| crystal | symmetry | method | remark | result |
|---|---|---|---|---|
| InScTe2 | R-3m | MACE-MPA-0 (machine-learned potential) | without LO-TO splitting | maximum zone-center phonon frequency (no LO-TO splitting) 217 cm⁻¹ |
| WHf3Si2C6 | P3m1 | MACE-MPA-0 (machine-learned potential) | - | C44 12.38 GPa; Poisson's ratio (Hill) 0.409 |
| CrAs2 | Pa-3 | r2SCAN meta-GGA | - | calculated density 5.913 g cm⁻³; avg. NN distance rNN 2.456 Å; unit-cell parameter a 6.098 Å; shortest Cr–X distance (X any atom) 2.551 Å |
| CsB3S5 | P1 | PET-OMat-S (machine-learned potential) | without LO-TO splitting | maximum zone-center phonon frequency (no LO-TO splitting) 942 cm⁻¹ |